Simulation summary

With r2SCAN+rVV10, we obtain for RhW3P2 (R-3m) a net magnetic moment μ of 0.0 Bohr magnetons per atom.

Calculations on PbCo (P4/nmm) with DFT (r2SCAN) (remark: the magnetic order is undecided) yield a net magnetic moment μ of 0.9 Bohr magnetons per atom.

Calculations on Hf2ZnCaN4 (Cmcm) with DFT (r2SCAN) yield a net magnetic moment μ of 0.0 Bohr magnetons per atom.

Calculations on Cu5Ti6Ta6O29(OH) (P1) with DFT (r2SCAN) yield a net magnetic moment μ of 0.0 Bohr magnetons per atom.